Formula; Space group; System; Theory; Remark; Surface energy γ [J/m2]
Ta₄BeSi₃As₄; Amm2, No. 38; (001) surface plane; DFT (r2SCAN); -; 0.87
Ti₆CN₃; P2₁/m, No. 11; (201̄) surface plane; DFT (r2SCAN); -; 1.79
Dy₂O₂S; P6₃/mmc, No. 194; (101̄0) surface plane, same orientation, cut at a different position; DFT (r2SCAN); may be polar; 2.00
Ag₆Al₈S₁₅; F23, No. 196; (111) surface plane; r2SCAN+rVV10; may be polar; 0.38